Calculated properties

The 36 Ga atoms in amorphous InGaZnO_x (In/Ga/Zn molar ratio 1/2/1) (defect-free, quenched sample 6) was studied in r2SCAN (remark: such values missed their lab check; a learned potential made the glass), where its average absolute nuclear quadrupole coupling constant C_Q of ⁷¹Ga across all sites equals 17.6 MHz, its mean absolute value of C_Q (eQV_zz/h) for ⁷¹Ga in the 30 GaO4 units equals 17.8 MHz and its mean absolute value of C_Q (eQV_zz/h) for ⁷¹Ga in the 6 GaO5 units equals 16.9 MHz.

V_O with added N near the a-Al2O3/a-InGaZn4O7 interface (6.4 Å into the amorphous InGaZn4O7 from interface 1) was studied in HISS (remark: one site in one model; the passivant doesn't stay bonded at the defect; a nearby site is lower; a lower state of another sort isn't counted; includes a wider rearrangement of the stack; the same calculation in HSE06 missed its lab check), where its +5/+3 trap level above the valence band edge of amorphous InGaZn4O7 equals 1.81 eV and its +5/+2 trap level above the valence band edge of amorphous InGaZn4O7 equals 1.76 eV.

An In atom (bonded to 5 O; 3.34 Å from the defect) at an O vacancy holding two H (charge 0; as two H on metals; the missing O was bonded to 3 In and 1 Zn; nearest metals In at 2.0 Å, In at 2.1 Å, In at 2.4 Å, Zn at 2.7 Å and In at 3.3 Å) in amorphous In-Zn oxide (In:Zn = 2:1) was studied in LAK on r2SCAN geometries (remark: such values missed their lab check, which had only other elements; a learned potential made the glass), where its ¹¹⁵In NQCC (C_Q) equals -176 MHz.

Within DD-PBE0 on HSE06 geometries, N on O's site next to Zn on Sn's site in rutile SnO2 (space group P42/mnm) (charge -2, spin 1/2, about C2v symmetry, nucleus: Zn with 1 N at 2.06 Å and 5 O at 2.06 to 2.14 Å, part of the defect, 2.06 Å from the atom with the most spin) (remark: the isotropic part lacks core polarization) is found to have an isotropic hyperfine coupling constant of ⁶⁷Zn of -18.7 MHz and an axial hyperfine parameter b(⁶⁷Zn) (where A∥ = a + 2b) of -0.74 MHz.

The etch reaction PdCl2(s) + 2 H2(g) → PdH2(g) + 2 HCl(g) of bulk PdCl2 crystal (space group Pnnm) was studied in RPBE//r2SCAN+rVV10 (remark: only r2SCAN+rVV10 has a lab check's verdict), where its energy change of the overall reaction per etched atom equals 1.67 eV.

Within r2SCAN, an O atom (bonded to 1 Ga and 2 Zn; 1.81 Å from the defect) at interstitial H (charge +1; as a hydroxyl; nearest metals Zn at 2.3 Å, Ga at 2.6 Å, Ga at 2.7 Å, In at 2.9 Å and Zn at 2.9 Å) in amorphous InGaZnO_x (In/Ga/Zn molar ratio 1/1/4) (remark: not checked against measurements; a learned potential made the glass; without the cell's charged background, about 0.2 eV higher per unit of positive charge; with the core hole its sign may differ) is found to have an initial-state contribution to the O 1s binding energy shift from the average over O atoms in the defect-free film of 0.18 eV and a ΔEB(O 1s, initial state) with respect to the same site in the defect-free cell of 0.46 eV.

Within G0W0@ωB97X-D3(BJ)//ωB97X-D3(BJ), gaseous CoCp(vtms) (name: (cyclopentadienyl)(vinyltrimethylsilane)cobalt) (remark: not checked against measurements) is found to have an ionisation energy of occupied level 1, counted from the highest, degenerate levels grouped of 7.3 eV, an ionisation energy of occupied level 2, counted from the highest, degenerate levels grouped of 7.6 eV, an ionisation energy of occupied level 3, counted from the highest, degenerate levels grouped of 7.8 eV, an ionisation energy of occupied level 4, counted from the highest, degenerate levels grouped of 8.0 eV, an ionisation energy of occupied level 5, counted from the highest, degenerate levels grouped of 8.1 eV and an ionisation energy of occupied level 6, counted from the highest, degenerate levels grouped of 8.3 eV.

One He atom in Na2Si2O5 in non-crystalline form (at one cell's bottleneck, in a ring of 1 Na, 5 Si and 6 O atoms, centred 1.51 Å from the nearest atom of the undisturbed glass, closest contact He to Na 2.01 Å) was studied in r2SCAN+rVV10 (remark: not checked against measurements; a learned potential made the glass; the top is approximate, as no saddle converged), where its gas permeation barrier, taken as the maximum insertion energy along the easiest path through the glass with respect to the free gas equals 0.63 eV, its diffusion activation energy ED (maximum along the most favourable pathway through the glass, measured from the most stable site) equals 0.61 eV and its ZPE correction to the permeation barrier equals 0.06 eV.

The band of the O-H stretch of OH bonded to Al and Hf (the higher in wavenumber of 2 such; one mode per cell) at the reacting site after the step O-H* + HfCl4 → O-HfCl3* + HCl on hydroxylated α-Al2O3(1-102), with 4.1 terminal OH and 4.1 bridging OH per nm² (1.2 nm² cell) was studied in PBEsol (remark: not checked against measurements; the product may have lower forms; rough, from few k-points), where its in-plane infrared intensity Ix + Iy per cell equals 40 km/mol.

Within r2SCAN+rVV10, a neutral Se atom on Ge's site in Cl-covered Ge(110) (1.36 nm² cell) (remark: includes the strain of a crowded layer; the dopant has lost some of that site's bonds) is found to have a mean Se–host bond length with Se one atomic layer below the topmost layer of 2.51 Å.

Within HSE06, a S dopant on a N site in 2H-aluminum nitride (charge 0, spin 1/2, about Cs symmetry, nucleus: Al with 4 N at 1.90 to 1.93 Å, 2.66 Å from the atom with the most spin, mean of 2 alike) is found to have a ²⁷Al CQ of 2.04 MHz, a quadrupole asymmetry parameter of 0.49, an atomic spin population (Voronoi partitioning) of 0.117 electrons, a spin-up minus spin-down s occupation in the atom's PAW sphere of 0.002 electrons, a site-projected net spin of p character (PAW sphere) of 0.017 electrons and a d-orbital spin population in the atom's PAW sphere of 0.015 electrons.

Within harmonic transition-state theory on optB88-vdW//rev-vdW-DF2, Mo(NH3)(CO)5* → Mo(CO)5* + NH3* on the Mo/N-terminated β-Mo2N(001) surface (remark: the same calculation in rev-vdW-DF2 missed its lab check on barriers; only an estimate, as no saddle converged; further bonds break past the saddle) is found to have a log10 of the forward rate constant in s⁻¹ at 200 °C of 3.0, a log10 of the forward rate constant in s⁻¹ at 300 °C of 4.9 and a log10 of the forward rate constant in s⁻¹ at 400 °C of 6.2.

The band of the C-C stretch of CH3 bonded to C (mixed with the rock of CH3 bonded to C; skeletal bend at C bonded to three C and N; the highest in wavenumber of 3 such; 4 modes per cell) at the reacting site after the step N-H* + Mo(NtBu)2(NMe2)2 → N-Mo(NtBu)2(NMe2)* + HNMe2 on β-Si3N4(0001) with 6.0 NH2 and 6.0 NH per nm² (1.5 nm² cell) was studied in PBEsol (remark: not checked against measurements; the product may have lower forms), where its per-cell infrared absorption intensity for light polarized normal to the surface equals 7.3 km/mol.

A surface O atom (bonded to H and Hf, and to Mo of the adsorbate; accepting an H bond from O; level with the adsorbate-free surface's top heavy atom) beside intact adsorbed MoO2Cl2 on HfO2(-111) (monoclinic, hydroxylated, 2.3 terminal OH + 2.3 bridging OH + 2.3 H2O per nm²) (coverage 0.76 per nm²) was studied in r2SCAN ΔSCF on r2SCAN+rVV10 geometries (remark: its lab check passed, but had no case like this; a bond of the surface opens), where its BE(O 1s) relative to E_vac of the surface prior to adsorption (single-line experimental calibration) equals 536.48 eV, its ΔEB(O 1s) relative to the substrate line equals 1.75 eV, its O 1s initial-state shift vs. the substrate line equals 0.84 eV and its core-hole screening contribution to the O 1s BE shift relative to the substrate signal equals 0.91 eV.

diffusion of the pair of substitutional Sn and a vacancy on Cu sites along the (112)[1-10] symmetric tilt grain boundary in θ-CuAl2 was studied in r2SCAN (remark: not checked against measurements; the defect's lowest form includes an antisite, and might come apart), where its segregation energy of the defect from the CuAl2 lattice interior (negative = trapped at the boundary) equals -0.74 eV.

Within r2SCAN+rVV10, the band of the symmetric Cu-N stretch of N bonded to two C and two Cu (mixed with the motion of the slab's own bonds; one mode per cell) at the reacting site after the step SiMe3(NMe2) → SiMe3* + NMe2* on bare Cu(100) (1.0 nm² cell) (remark: such values missed their lab check in r2SCAN+rVV10; the product may have lower forms) is found to have a harmonic frequency ω of 305 cm-1 and a harmonic wavenumber with deuterium substituted for hydrogen of 281 cm-1.